clean TiN(100), reaction EtOH → OEt* + H* (by O-H scission, with the H going to the surface's N; EtOH = ethanol), 1.16 nm² cell
functional: r²SCAN+rVV10
Bader partial charge on the reacting Ti atom in the transition-state structure: 1.94 e
Bader partial charge on the reacting N atom in the transition-state structure: -1.78 e
Bader partial charge on the reacting O atom in the transition-state structure: -1.20 e
Bader partial charge on the reacting H atom in the transition-state structure: 0.52 e